Formula & Case & Theory & Remark & Binding energy (positive if bound) relative to interstitial F 3.5 Å into the orthorhombic Hf0.5Zr0.5O2 (Fermi level at the CBM of orthorhombic Hf0.5Zr0.5O2) [eV] \\
\hline
an O vacancy with added F near the interface of orthorhombic Hf0.5Zr0.5O2(100) on amorphous SiO2 & 3.0 Å into the orthorhombic Hf0.5Zr0.5O2 from interface 1 & DFT-HSE06 & one site in one model; not checked against measurements & -0.58 \\